Computed values

DFT-r2SCAN predicts that the (116) face of tetragonal HfGa2 (space group No. 141) (remark: on (116), with the saddle 0.39 eV below the gas) has an Ea(H2O(g) dissociative adsorption, r2SCAN) of 0.00 eV.

r2SCAN+U+rVV10 gives triclinic Cr5(PO4)4 (space group No. 2) (remark: the magnetic order is undecided) a total magnetic moment per atom of 0.16 Bohr magnetons per atom.

the study of a defect (r2SCAN, against HSE06's band edges) predicts that an interstitial Cl atom (Cl(i)) in orthorhombic Bi2O2S (space group No. 58) has an energy of formation of the defect with the Fermi energy at the gap centre, in the growth limit that favours it of 1.04 eV and an interstitial formation energy at mid-gap (elemental reference) of -0.85 eV.

DFT-r2SCAN gives monoclinic Ca5(BO3)3F (space group No. 8) a bulk modulus B0 of 96 GPa.